hybrid DFT (HSE06) gives a thin (10-11)-oriented layer of LaCu2P2 (approximately 12 Å thick, indexed in the unit cell of the ordered structure) a computed band gap of 0.00 eV.

hybrid DFT (HSE06) gives In replacing Mn (InMn) in θ-manganese mononitride (1/16 substitution) a density of states within about 0.4 eV of the Fermi level of 0.186 states/eV per atom, a spin polarisation near the Fermi level of 15.66 %, a net spin moment of the cell of 4.588 μB and a largest spin moment on one atom of 3.784 μB.

hybrid DFT (HSE06) predicts that La replacing Y (LaY) (11-fold site) in Y6GaBi2 (P31m, #157) (1/18 substitution) has a density of states within about 0.4 eV of the Fermi level of 0.938 states/eV per atom.

HISS predicts that Mg4PdAg2 (R-3m) has a density of states within about 0.4 eV of the Fermi level of 0.279 states/eV per atom.

hybrid DFT (HSE06) gives In replacing Pb (InPb) (site 1 of 6) in Pb6SSe2Te3 (P3m1, #156) (1/18 substitution) (remark: doubtful: it includes the strain energy of another functional's geometry) a substitution energy of 0.73 eV.

PET-MAD-S 1.6 (machine-learned potential) predicts that HfZrTi2As2 (Cmcm, #63) has an energy of formation of -1.06 eV/atom.

SG4 gives Zr2MnIr2CuAl2 (P-4m2) a density of states within about 0.4 eV of the Fermi level of 0.520 states/eV per atom.

hybrid DFT (HSE06) gives a (10-10)-oriented surface of Ru3PtGa4 (R-3m, #166) (6.1 Å slab) a density of states within about 0.2 eV of the Fermi level of 0.431 states/eV per atom.

GAM predicts that CoPt2 (I4/mmm) (remark: doubtful: it includes the strain energy of another functional's geometry) has an energy of formation of -0.10 eV/atom.

rev-vdW-DF2 predicts that a thin (110)-oriented layer of platinum digermanide (PtGe2) (approximately 11 Å thick, with Ni on the outermost Pt sites) has a density of states within about 0.2 eV of the Fermi level of 0.368 states/eV per atom.

hybrid DFT (HSE06) gives a (110)-oriented surface of MnAu2Zn (Fm-3m, #225) (4.4 Å slab) a net moment of 1.17 μB/atom.

DFT (LDA) predicts that Mg replacing In (MgIn) (site 4 of 6) in In6GaPAs6 (Imm2, #44) (1/12 substitution) (remark: doubtful: it includes the strain energy of another functional's geometry) has a substitution energy of 0.18 eV.

rVV10 predicts that S substituting for Te in TaW3Se7Te (P3m1) (1 in 4) has a density of states within about 0.4 eV of the Fermi level of 0.229 states/eV per atom.

DFT (r2SCAN) predicts that a (001)-oriented surface of RbSbS2 (P-1, #2) (11.5 Å slab) has an ionization energy of 4.79 eV.

DFT-PBEsol predicts that the (10-10) surface of Cs2PtF6 (P-3m1) (10.7 Å film) has an ionization energy of 5.33 eV.

DFT (r2SCAN) predicts that a neutral Se vacancy (VSe) in Mg3CdS2Se2 (Cmm2, #35) (32-atom cell, chemical potentials of the pure elements) has a defect formation energy of 3.77 eV.